Calculated properties

At the DFT (r2SCAN) level, a (110) film of IrCoAl2 (about 8 Å thick, with Ni for the outermost Al) (remark: doubtful) shows a work function of 4.87 eV. According to DFT-LDA, bcc In(111) surface (6.4 Å thin film) has a work function of 4.21 eV. Experimentally, In (I4/mmm) has a work function of 4.1 eV.